Compound	Symmetry	Case	Method	Vacuum work function [eV]
NbNi	R-3m	(10-14) surface	DFT (r2SCAN)	4.29